- monoclinic zirconia, Cu_Zr, charge -2, spin 1/2, about C1 symmetry, nucleus: Zr with 7 O at 1.99 to 2.29 Å, 3.75 Å from the atom with the most spin: r2SCAN on HSE06 geometries (remark: not checked against measurements) e²qQ/h (⁹¹Zr) -30.7 MHz
- HfZrO4 (HZO) [Pc, monoclinic], Va_O–Va_O pair, polar orthorhombic phase, Hf and Zr in alternate (001) planes, charge -1, spin 1/2, on the O site with 2 Hf and 2 Zr at a mean 2.19 Å and the O site with 2 Hf and 2 Zr at a mean 2.19 Å, about C1 symmetry, nucleus: Zr with 6 O at 2.07 to 2.24 Å, 3.4 Å from the atom with the most spin: PBEsol on HSE06 geometries (remark: not checked against measurements; this charge is never the stable one) e²qQ/h (⁹¹Zr) -34.5 MHz